First-principles data

cubic BAs in F-43m; TASK; calculated Eg^dir − Eg (TASK) 1.89 eV
AgAuCl₄ (silver tetrachloroaurate) in C2/c, start: r²SCAN; GW (G₀W₀@r2SCAN); calculated band gap Eg 2.1 eV
Mg4CdSe5 in I-4; r2SCAN+rVV10; K0 51 GPa
zinc-blende CdS in F-43m, temperature: 900, bands: hse06, carriers: holes, doping: 19; perturbation theory (r2SCAN); electronic dielectric constant supplied to AMSET 5.5
Sc2NiAs in P21/m; GGA-PBEsol; atomic volume 17 Å3/atom
RbHoBr₄ in C2/c; r2SCAN+rVV10 (remark: 4f moments left out); total magnetic moment per atom 0.0 μB/atom
MgBe2Se3 in Cc; HSE; calculated minimum direct band gap 3.84 eV; density ρ 3.90 g/cm^3; decomposition energy (negative if stable) 52 meV/atom
La₄Ge₂Bi in I4̄2d; r²SCAN; atomic volume 31 Å3/atom
Rb₂AgCrCl₆ in P3̄m1; r²SCAN; E_form -1.7 eV atom⁻¹
Ag₂MgSiTeSe₃ in Cm, temperature: 300, mass of: Ag, mass: 63.5; Boltzmann equation in r2SCAN, with Ag's mass set to 63.5; wave-like tunneling fraction of the lattice thermal conductivity at 300 K from the Boltzmann transport equation in r2SCAN with the mass of one element altered 16.65 %; relative weight of four-phonon processes in the scattering of heat-conducting phonons at 300 K after changing the mass of one atomic species (r2SCAN Boltzmann transport) 27.3 %; mean free path above which phonons carry half of the heat at 300 K (Boltzmann transport equation, r²SCAN, altered mass for one element) 13.2 nm; BTE-calculated LTC along the a axis at 300 K using r2SCAN with one element assigned a different mass 0.91 W/mK; κl,b (300 K, BTE, r2SCAN, mass substitution on one element) 1.03 W/mK; c-axis lattice thermal conductivity at 300 K from the Boltzmann transport equation in r2SCAN with the atomic mass of one element altered 0.75 W/mK
LiInGe₂O₆ pyroxene; HSE; calculated band gap Eg 4.5 eV
BaGe₄O₉ (barium tetragermanate) in P321; r²SCAN; phonon mean-free-path at a normalised accumulated thermal conductivity of 0.5 at 300 K (Peierls–Boltzmann equation, r²SCAN) 28.7 nm; 4ph scattering rate Γ_4ph normalised by the total rate for heat-carrying modes at 300 K (BTE with r2SCAN force constants) 6.9 %